DFT results

| Formula | Space group | Functional | Result |
|---|---|---|---|
| Mn2NbPt | P4/mmm | r²SCAN | nearest-neighbour Mn–Pt distance 2.71 angstrom; nearest-neighbour Nb–Mn distance 2.71 angstrom |
| Ca2NSbSr | P4/mmm | HSE | theoretical E_gap 0.95 eV |
| As2CaCs3O8 | C2/m | r²SCAN | V/N 18.9 Å^3/atom |
| WCr | Imma | r²SCAN | bulk modulus B0 229 GPa |
| CdH4KRb | Cmcm | r²SCAN | V/N 20.4 Å^3/atom |
| C22H16O | P-1 | r²SCAN+rVV10 | electron m* at 2° relative to the c axis 9.5 m_e |
| CoV6W | Pm-3 | r²SCAN | imaginary dielectric function ε2 (interband only) at 3 eV 19; imaginary dielectric function ε2 (interband only) at 5 eV 13 |
| Mn2PtSe6 | C2/m | r²SCAN+rVV10 | largest spin magnetic moment in an atom-centered sphere 3.24 Bohr magnetons |
| CS4Y5 | I4/mmm | r²SCAN | imaginary dielectric function ε2 (interband only) at 3 eV 3.4; imaginary dielectric function ε2 (interband only) at 5 eV 4.6 |
| C10H10Br4MnN2 | C2/c | r²SCAN+rVV10 | net spin moment 0.00 μB/atom |
| CaF6GaIn | P312 | r²SCAN | dE_g/dP -240 meV/GPa; theoretical derivative of the band gap with respect to ln V 6.41 eV; theoretical slope of the minimum direct gap vs. ln(V/V0) 5.86 eV; modulus of hydrostatic compression 26.7 GPa |
| RbLiSeO3·2H2O | P1 | r²SCAN | electron effective mass 1.20 m_e |
| Sc3TiZn4 | P4/mmm | r²SCAN | worst-axis resistivity scaling figure of merit ρ0 × λ 20.5 ×10⁻¹⁶ Ω m² |
| Fe4P2Ti | P42/mnm | r²SCAN | average on-site plus induced spin moment μs per Fe 2.28 Bohr magnetons |
| La2PdTe | Cmcm | r²SCAN+rVV10 | average atomic basin volume of lanthanum from Bader analysis 24.3 Å^3; average atomic basin volume of palladium from Bader analysis 30.0 Å^3; average atomic basin volume of tellurium from Bader analysis 40.1 Å^3 |
| AuCoZn2 | P4/mmm | r²SCAN | magnitude of ms(Co) with SOC 1.53 Bohr magnetons |
| CoPSc2 | Amm2 | r²SCAN | V/N 16.7 Å^3/atom |
| PtBr2Cl2 | Cmmm | r²SCAN+rVV10 | V/N 24.2 Å^3/atom |
| Rb4CeO4 | P-1 | r²SCAN shifted to the HSE06 gap | n(589 nm) at 50° from c 1.76; n (λ = 589 nm, E at 19° to a) 1.77; n(589 nm) at 40° from c 1.79 |
| Co3Cu2O8 | P-1 | r²SCAN+U shifted to the HSE06 gap | n(0) 3.89; high-frequency relative permittivity 15.1; optical constant n at 589 nm 2.95; static electronic birefringence 0.811; birefringence at 589 nm 0.206; direct-transition absorption onset at α = 1 × 10⁴ cm⁻¹ 0.79 eV |
| Mo5Cr3 | Cmmm | r²SCAN+SOC | magnetocrystalline anisotropy energy per unit volume 0.045 MJ/m³; anisotropy energy E_ani 0.0045 meV per magnetic atom; spin contribution to the magnetization 0.09 T |
| ScZn8 | I4/mmm | r²SCAN | 3d-projected local density of states at the Fermi level per eV per scandium atom 0.86; 3d-projected local density of states at the Fermi level per eV per zinc atom 0.008 |
| GaOsSc2 | P4/mmm | r²SCAN | imaginary dielectric function ε2 (interband only) at 0.5 eV 20; imaginary dielectric function ε2 (interband only) at 0.75 eV 16; imaginary dielectric function ε2 (interband only) at 1 eV 5.8; imaginary dielectric function ε2 (interband only) at 1.25 eV 4.8; imaginary dielectric function ε2 (interband only) at 1.5 eV 16; imaginary dielectric function ε2 (interband only) at 2 eV 32 |
| AgCuF3 | P63/mmc | r²SCAN | ΔHf -1.52 eV per atom |
| Ca2N4ScTa | P2/m | r²SCAN+SOC | VB spin splitting 0.00 meV; valence-band spin-splitting constant 0.00 eV Å; magnitude of the conduction-band spin splitting 0.00 meV; conduction-band spin-splitting coefficient α 0.00 eV Å |
| LiYS2 | R-3m | r²SCAN shifted to the HSE06 gap | n(0) 2.30; high-frequency relative permittivity 5.28; optical constant n at 589 nm 2.41; static electronic birefringence 0.084; birefringence at 589 nm 0.102; Abbe number 16 |
| CoNi | P-3m1 | r²SCAN | D(EF) 0.72 per eV per atom |
| Cr2MgO10P2 | P-1 | r²SCAN+U | 24 component of the elastic stiffness tensor in Voigt notation -5.8 GPa; 25 component of the elastic stiffness tensor in Voigt notation 14.9 GPa; 26 component of the elastic stiffness tensor in Voigt notation -18.6 GPa; 34 component of the elastic stiffness tensor in Voigt notation -21.7 GPa; 35 component of the elastic stiffness tensor in Voigt notation -19.5 GPa; 36 component of the elastic stiffness tensor in Voigt notation 1.3 GPa |
| GeHfZn | I4/mmm | r²SCAN | real permittivity ε′ at 633 nm 6.4; ε2 at 633 nm 15 |
| SiV2 | Pnma | r²SCAN | unscreened plasma frequency 1.49 eV; Fermi velocity vF (rms) 2.17 ×10⁵ m/s; λ × ρ0 50.6 ×10⁻¹⁶ Ω m²; lowest free-carrier plasma energy 1.37 eV; Drude plasma energy (maximum over directions) 1.65 eV; ρλ along the most favorable axis 39.0 ×10⁻¹⁶ Ω m² |
| GeLiS7Y3 | P63 | r²SCAN shifted to the HSE06 gap | direct-transition absorption onset at α = 1 × 10⁴ cm⁻¹ 3.40 eV; theoretical onset energy in excess of the band gap Eg 0.28 eV; direct-transition absorption onset at α = 10 × 10⁴ cm⁻¹ 3.82 eV; optical absorption coefficient for vertical transitions at a wavelength of 589 nm 0.00 per μm; maximum theoretical PV efficiency for a 0.5-micrometer-thick absorber (direct absorption only) 1.7 % |
| As2Ga2Ti5 | Cmce | r²SCAN | D(EF) 0.61 per eV per atom |